DFT results

Calculations on Rb2Sb4S7 in P2_1/c, monoclinic with r2SCAN+rVV10 yield a shear modulus of 13 GPa and an E of 32 GPa. With DFT-r2SCAN, we obtain for TiSc2N3 in P-3m1, trigonal a shear modulus of 186 GPa and an E of 444 GPa. With DFT-r2SCAN, we obtain for Ruddlesden–Popper V2Sr3O7 a shear modulus of 87 GPa and an E of 221 GPa. With DFT-r2SCAN, we obtain for RuCo in Pmma, orthorhombic a shear modulus of 131 GPa and an E of 334 GPa.